We ran r²SCAN on TiGeSi [Cmcm] and found that its ρ_calc is 5.43 g cm⁻³, its energy relative to competing phases is 56 meV/atom, its crystal binding energy relative to isolated atoms is 4.89 eV atom⁻¹ and its electronic DOS g(E_F) is 0.23 per eV per atom.
We ran r²SCAN on Al₁₆Ti₇TaO₄₀ [Fmm2, orthorhombic] (remark: the magnetic order is undecided) and found that its site magnetic moment (max.) is 0.24 μB, its magnetisation μ_0M is 0.02 T, its magnitude of the spin polarization at the Fermi level is 98 % and its energy advantage of parallel spin alignment over the best alternative arrangement is 1 meV per magnetic atom.
We ran vdW-DF-cx on Ba₂PtCu [P6₃/mmc, hexagonal] and found that its ΔE_f is -0.43 eV atom⁻¹.
We ran PBEsol on ScZr₂Sb [P4₂/mmc, tetragonal] and found that its K_0 is 100 GPa.
When In₃AsSe₆ [P-1, triclinic] is calculated with HSE06, the computed bandgap is 1.41 eV.
When Y16CoSe15S16 [P1] is calculated with r²SCAN (remark: the magnetic order is undecided), the net spin moment is 0.04 μB per atom.
When the (211) surface of La3MgN [Pm-3m] is calculated with r²SCAN+rVV10, the E_vac − E_F is 2.63 eV.
When V_O⁰ in Cu₃Mn₃O₈ [C2/m, monoclinic] is calculated with r²SCAN, the total magnetic moment difference (cell with one vacancy minus perfect cell) is 2 μB.